First-principles data

Th7Se8 (Fm-3m)
functional: r²SCAN+rVV10
formation energy per atom: -1.80 eV/atom

aluminum-doped 4H-SiC with a doping concentration of 10^18.3 cm⁻³, grown at 1350 °C, an anion share of 0.5 and a hydrogen pressure of 10^−1 bar
functional: VASP (PBEsol)
remark: hydrogen from H2 or its compound with the anion, whichever gives it the lower chemical potential
log10 of the hole concentration in cm⁻³: 17.67
acceptor ionization energy: 0.160 eV
log10 of the compensating charge density in cm⁻³: 12.39
chemical potential excess over saturation: -0.762 eV

Li4IrRe3O8F16 (Pmm2)
functional: r²SCAN+rVV10
V/N: 11.8 Å³/atom

NaTaO2 (P63/mmc)
functional: DD-r²SCANH with spin-orbit coupling
computed energy band gap: 2.60 eV